Computed values

| Formula | Space group | System | Method | Remark | Density of states within about 0.4 eV of the Fermi level [states/eV per atom] |
|---|---|---|---|---|---|
| C4 Ta1 W1 Zr2 | P2/m | - | r2SCAN+SOC | - | 0.291 |
| 4Hb-TaSe2 | P63/mmc | Sc substituting for Ta (site 1 of 2), 1 in 16 | r²SCAN | doubtful: the cells may differ in a second way, such as a distortion that only some of them made, so their differences needn't come from the stated change | 0.473 |
| Ca1 Te3 Y2 | P-3m1 | - | vdW-DF-cx | - | 0.402 |
| Cu1 Mo4 Nb1 Pt2 | P-4m2 | point defect Nb_Pt^{0}, periodic cell with 32 atoms | GGA-PBEsol | - | 0.751 |